AgBr₂Cl₃LiNa₃ (space group No. 44) | DFT (PBEsol) | effective mass of electrons 0.40 m_0
Cd₂SSe (space group No. 156), As(Se), -2.4% equibiaxial strain parallel to (0001), As doping level 11.1% | DFT (PBE) | a-axis lattice constant 4.188 Å | c lattice constant 7.169 Å | ⟨dNN⟩ (dopant site, 4-fold coordination) 2.601 Å | relative change in volume per atom 0.263 %
Heusler FeRu₂Si, Co(Ru), substitution level 1/16 | DFT (PBE) | a-axis lattice constant 5.891 Å | ⟨dNN⟩ (dopant site, 8-fold coordination) 2.521 Å | relative change in volume per atom -0.666 %
α-HO₂Sc | MACE-MPA-0+D3(BJ) (machine-learned potential) | formation enthalpy -2.84 eV per atom [experiment: HO2Sc (orthorhombic): formation enthalpy = -1093.3 kJ/mol (298 K)]
alpha-cristobalite silica (space group No. 96), (001) slab, thickness t = 8.8 Å | DFT (r2SCAN) | IP 8.45 eV [experiment: SiO2 (amorphous): ionisation energy = 9.4 eV]
Zn4SeS3 (space group P-43m), neutral Se vacancy, 32-atom cell, from the pure elements | r2SCAN+D4 | formation energy E_f 3.96 eV
MoO3-II (space group P21/m), N substituting for O (site 2 of 3), 1 in 24 | DFT (LDA) (remark: doubtful: it includes the strain energy of another functional's geometry) | ΔE_sub 4.35 eV
Ba₂Nb₃O₁₂Pb₂Zr (space group No. 107) | RPBE (remark: doubtful: it includes the strain energy of another functional's geometry) | ΔE_mix vs. P4/mmm BaPbNb₂O₆ and P4/mmm BaPbZr₂O₆ 11.48 meV atom⁻¹
NiPdZn₂ (space group No. 47) | DFT (PBE) | frequency of the lowest Γ-point optical mode (negative values denote imaginary frequencies) 124.8 cm⁻¹
MoTe₄W (space group No. 12), two-dimensional structure, number of layers: 2 | HSE06@PBE | EA 3.41 eV
Pb5S4Se (space group Immm), (010) surface, 5.9 Å film | DFT (LDA) (remark: doubtful: it includes the strain energy of another functional's geometry) | surface energy γ 0.26 J/m^2
GeNiPdSi (space group No. 6), Bi(Ge) (next to 2 Ge, 2 Ni and 4 Pd), substitution level 1/8 | DFT (PBEsol) | electronic density of states near the Fermi level (within about 0.4 eV) 0.317 states/eV per atom